First-principles data

[DD-RSH-CAM with spin-orbit coupling] K2CdSnS4 (I-4, no. 82): calculated VBM–CBM gap = 3.84 eV; vs experiment: K2CdSnS4 (monoclinic): band gap = 2.2 eV
[r2SCAN meta-GGA] PtSn4 (Ccce): formation energy from the elements = -0.22 eV atom⁻¹
[HSE06 hybrid DFT] PbBi2O6 (P-31m, no. 162): calculated lowest direct bandgap = 1.81 eV
[r2SCAN+D4] YPtN (F-43m, no. 216): calculated VBM–CBM gap = 0.00 eV